Simulation summary

Within hybrid DFT (HSE06), BiSb3S6 in R3m, rhombohedral is found to have a calculated smallest valence-to-conduction band separation at the same k-point of 0.87 eV and a calculated band gap including spin-orbit coupling of 0.64 eV.